Computed values

compound  symmetry  system  method  remark  surface energy [J/m²]
Hf-Cu-Zn compound Hf4CuZn  P4/mcc, #124  (101) surface plane, 3.9 Å film  HSE06  doubtful: it includes the strain energy of another functional's geometry  1.84
Ti4AuC2As  P-6m2, #187  (11-20) surface plane, 6.2 Å film  r²SCAN  -  2.06
β-Ca3N2  -  (10-10) surface plane, 3.5 Å film  HSE06  -  0.71
lutetium boride LuB12  Fm-3m, #225  (001) surface plane, 11.1 Å film  r2SCAN+rVV10  -  4.21
Sc2CSe  R3m, #160  (11-20) surface plane, 5.6 Å film  r²SCAN  -  0.85
nickel antimonide Ni3Sb  I4/mmm, #139  (100) surface plane, 5.5 Å film  PBEsol  -  1.93
W-Pt compound WPt8  I4/mmm, #139  (001) surface plane, 3.9 Å film  WC  doubtful: it includes the strain energy of another functional's geometry  2.56
Ti-Co-Ni-Cu compound TiCoNiCu  P4mm, #99  (110) surface plane, 8.4 Å film  EAM (force field)  -  1.63
palladium aluminum antimonide Pd8Al2Sb  C2/m, #12  (100) surface plane, 19.8 Å film  SevenNet-l3i5 (machine-learned potential)  -  1.52
V-Ru compound V3Ru5  Pbam, #55  (100) surface plane, 10.4 Å film  MACE-MPA-0 (machine-learned potential)  -  2.83
Al2PAs  Pmn21  (100) surface, 3.9 Å film  HSE06  -  0.68
Ag-Cu-Al compound AgCu2Al  Pmmn, #59  (100) surface plane, 12.9 Å film  PBEsol  -  1.41
Sc-Ga compound Sc3Ga  P63/mmc, #194  (0001) surface plane, 9.8 Å film  PBEsol  -  1.37
Ba2HfS2Se2  I4/mmm, #139  (100) surface plane, 9.8 Å film  HSE06  -  0.49
RbHgF2Br  P21/m, #11  (110) surface plane, 7.8 Å film  PET-MAD-S 1.6 (machine-learned potential)  -  0.15
barium manganese iron arsenide BaMnFeAs2  I-4m2, #119  (100) surface plane, 3.9 Å film  HSE03  doubtful: it includes the strain energy of another functional's geometry  0.66
Sc-Ni-Al compound ScNiAl2  Cmcm, #63  (001) surface plane, 16.6 Å film  LDA  doubtful: it includes the strain energy of another functional's geometry  2.18
MgCd2SSe2  Cmc21  (100) surface, 12.6 Å film  HSE06  -  0.31
Ir-Ni compound Ir2Ni  I4/mmm, #139  (001) surface plane, 5.4 Å film  PET-OMat-S (machine-learned potential)  -  2.88
Rh-Cu compound Rh5Cu  C2/m, #12  (010) surface plane, 5.6 Å film  BEEF-vdW  doubtful: it includes the strain energy of another functional's geometry  2.15
Li2TeF6  P-31m, #162  (11-20) surface plane, 10.1 Å film  HSE06  doubtful: it includes the strain energy of another functional's geometry  -0.01
Nb-Cr compound Nb6Cr7  R-3m, #166  (10-11) surface plane, 12.5 Å film  PBEsol  -  3.15
Bi3AsSe2  C2/c, #15  (010) surface plane, 20.7 Å film  r²SCAN  -  0.17
In-Al compound In2Al  C2/c, #15  (001) surface plane, 8.9 Å film  HISS  doubtful: it includes the strain energy of another functional's geometry  0.51
Pb2SeTe  C2/m  (010) surface, 11.1 Å film  PET-OMAD-S (machine-learned potential)  -  0.45
cesium gallium bismuth hydride CsGaBiH  P3m1, #156  (11-20) surface plane, 6.8 Å film  HISS  doubtful: it includes the strain energy of another functional's geometry  0.31
Ta-Mo compound Ta3Mo  C2/m, #12  (100) surface plane, 13.8 Å film  N12  doubtful: it includes the strain energy of another functional's geometry  2.89
CuIn4  P4/nbm  (001) surface, 11.5 Å film  MACE-MPA-0 (machine-learned potential)  -  0.36
Pd-Ni-Cu compound Pd3NiCu2  P4/mmm, #123  (110) surface plane, 4.1 Å film  PET-OMat-S (machine-learned potential)  -  1.50
In3Al2NP4  Cm, #8  (010) surface plane, 7.8 Å film  LDA  doubtful: it includes the strain energy of another functional's geometry  0.90
ZrRh3Ge2  P63/mmc  (10-10) surface, 7.3 Å film  MACE-MPA-0 (machine-learned potential)  -  1.71
scandium hafnium nitride Sc2Hf2N3  C2/m, #12  (001) surface plane, 10.8 Å film  r2SCAN+SOC  doubtful: it includes the strain energy of another functional's geometry  1.77